Q: What does r2SCAN give for orthorhombic MnNiGe?
A: The ρ_calc is 7.81 g/cm3, the decomposition energy ΔEd (compound minus competing phases) is 13 meV per atom, the cohesive energy is 4.23 eV per atom and the N(EF) is 0.45 per eV per atom.

Task: estimate the r²SCAN+rVV10 result for orthorhombic Ti₃GeO₈ (Cmmm).
Answer: magnetization M 0.00 μ_B/atom

Q: What does r²SCAN+U give for triclinic Gd₂V₂O₇ (P1̄) (remark: the magnetic order is undecided)?
A: The max. atomic moment is 6.85 μB, the magnetic polarization J is 0.73 T and the ferromagnetic stabilization energy relative to the lowest competing magnetic order is 0.0 meV per magnetic atom.

Q: What does r2SCAN give for rhombohedral Ge₃Te₄ (R3̄m) (elements: metals)?
A: The minimum swap energy ΔE_swap over pairs of unlike atoms is 0.72 eV.

In experiments on LiAlO2 (phase not stated), the formation enthalpy is -1189.6 kJ/mol (298 K).
Q: What does r2SCAN give for δ-lithium metaaluminate?
A: The ΔEf is -2.95 eV per atom.

Q: What does r2SCAN give for tetragonal CaCu₆Ge₂ (P4/mmm)?
A: The average volume per atom is 14.7 Å^3/atom.

Task: estimate the HSE06 result for YbAG garnet.
Answer: computed E_gap 5.05 eV

Q: What does RPBE give for the (112) face of orthorhombic Zr₂Rh₃Pd₃ (Pmmm)?
A: The E_ads of CO (RPBE) is -2.112 eV.